DFT results

crystal; symmetry; functional; density ρ [g/cc]; mean nearest-neighbor separation [Å]; length of lattice vector a [Å]; average nearest-neighbor distance at the 6-coordinate Ta site [Å]
TaZrF6; Fm-3m; DFT (PBEsol); 4.546; 2.045; 8.263; 2.039